Simulation summary

With r2SCAN+rVV10, we obtain for bis(ethylcyclopentadienyl)ruthenium adsorbed on a full inhibitor layer of butylamine (bound by BuNH2 → C4H10N* + ½ H2; 6.1 per nm²), less one molecule per cell, on bare Cu(111) (1.48 nm² cell) a nearest molecule-to-inhibitor H-H distance of 1.97 Å, a height of the precursor's Ru relative to the undisturbed layer's topmost non-H atom of 2.9 Å and a net QTAIM (Bader) charge of the adsorbed species of 0.00 e.
Calculations on tetrakis(tert-butoxo)hafnium adsorbed on a full inhibitor layer of acetic acid (bound by AcOH → C2H3O2* + ½ H2; 7.4 per nm²), less one molecule per cell, on clean (110) surface of tungsten (1.48 nm² periodic slab model) with r2SCAN+rVV10 yield a nearest molecule-to-inhibitor H-H distance of 2.12 Å, a height of the precursor's Hf relative to the undisturbed layer's topmost non-H atom of 4.4 Å and a net QTAIM (Bader) charge of the adsorbed species of 0.01 e.
Calculations on (2,4-dimethylpentadienyl)(ethylcyclopentadienyl)ruthenium adsorbed on a full inhibitor layer of trimethoxy(propyl)silane (bound by Si(nPr)(OMe)3 → SiC6H15O3* + ½ H2; 1.9 per nm²) on bare Ru(0001) (1.57 nm² cell) with r2SCAN+rVV10 yield a nearest molecule-to-inhibitor H-H distance of 2.04 Å, a height of the precursor's Ru relative to the undisturbed layer's topmost non-H atom of 1.8 Å and a net QTAIM (Bader) charge of the adsorbed species of 0.01 e.